| Crystal | Symmetry | Case | experimental value | Theory | Remark | Highest-frequency Γ mode without LO–TO splitting [cm-1] |
|---|---|---|---|---|---|---|
| monoclinic TaNb3P4 | C2 | +3% biaxial strain in the (001) plane | - | PET-OMat-S (machine-learned potential) | without LO-TO splitting | 376 |
| 4H-Ge | P63/mmc | - | Ge (diamond, Fd-3m): highest zone-centre phonon 300.6 cm⁻¹ (Raman) | DFT-PBEsol | without LO-TO splitting | 280 |
| Au4InBi | R3 | -1.5% uniaxial strain along [0001] | - | DFT-PBEsol | without LO-TO splitting | 188 |
| rhombohedral LaGaO3 | - | +1.5% biaxial strain in the (0001) plane | - | PET-OMAD-S (machine-learned potential) | without LO-TO splitting | 623 |
| Li4AuInGe2 | R-3m | - | - | PET-OMat-S (machine-learned potential) | without LO-TO splitting | 347 |
| 1T-PtSe2 | - | - | - | rev-vdW-DF2 | without LO-TO splitting | 213 |
| 1T-TiSe2 | - | - | - | r²SCAN+rVV10 | without LO-TO splitting | 304 |
| monoclinic TiSiN2O | Cc | +1.2% biaxial strain in the (001) plane | - | MACE-MPA-0+D3(BJ) (machine-learned potential) | doubtful: it relaxed to a cell whose proportions differ from the given one's by over 8%; without LO-TO splitting | 894 |